With r²SCAN+U shifted to the HSE06 gap, we obtain for LiVSi2O6 [C2/c] a photon energy hν at the 1 per micron onset of direct absorption of 3.56 eV, a computed optical absorption onset relative to E_g of 0.13 eV, a photon energy hν at the 10 per micron onset of direct absorption of 5.64 eV, an α_dir(589 nm) of 0.00 per μm and a η_max of an ideal 0.5 μm thick solar cell (direct transitions only) of 0.5 %. With r²SCAN, we obtain for monoclinic Ga2PtY8 [C2/m] a ⟨q_Bader⟩(Y) of 1.01 e, a ⟨q_Bader⟩(Pt) of -3.15 e and a ⟨q_Bader⟩(Ga) of -2.46 e.